formula & system & theory & remark & energy of substitutional Hf relative to the lowest-energy Hf configuration there [eV] & energy of substitutional Hf paired with an Cu-site vacancy, relative to the lowest-energy Hf state there [eV] & ΔE of the Hf interstitial or interstitialcy vs. the most stable Hf configuration there [eV] \\
\hline
Hf atom migration along the coincidence-matched Cu(111)/TiN(111) heterointerface with N-terminated TiN & matched at 4:3 surface cells, rotated by 30°, TiN strained by -2.4% and -2.4% & RPBE & the same calculation in r2SCAN missed its lab check; an idealized interface & 0.21 & 0.00 & 2.31 \\